intermetallic EuCuBi in No. 194 was studied in r2SCAN+rVV10, where its avg. Bader vol. (Eu) equals 21.4 Å³, its avg. Bader vol. (Cu) equals 19.4 Å³ and its avg. Bader vol. (Bi) equals 35.8 Å³.
calcium iridium silicide (Ca$_{3}$IrSi$_{3}$) in No. 63 was studied in r2SCAN, where its avg. Bader vol. (Ca) equals 14.1 Å³, its avg. Bader vol. (Ir) equals 30.2 Å³ and its avg. Bader vol. (Si) equals 24.4 Å³.
Within r2SCAN, RhZn3 in P63/mmc is found to have an avg. Bader vol. (Rh) of 17.4 Å³ and an avg. Bader vol. (Zn) of 12.1 Å³.
titanium tantalum phosphide (TiTa$_{2}$P) in No. 63 was studied in r2SCAN, where its avg. Bader vol. (Ti) equals 11.2 Å³, its avg. Bader vol. (Ta) equals 17.8 Å³ and its avg. Bader vol. (P) equals 18.0 Å³.